First-principles data

## dried amorphous SiO2, with strained, exposed Si and 1.4 free OH per nm², C atom (bonded to 3 H and C) of intact adsorbed BuNH2, coverage 0.69 per nm²
r2SCAN ΔSCF on r2SCAN+rVV10 geometries results
remark: its lab check passed, but had no case like this; one small patch, and a learned potential made the glass; the surface is metastable, as it has a lower form
core-level C 1s binding energy (from the vacuum level of the adsorbate-free surface, calibrated to one measured line): 290.40 eV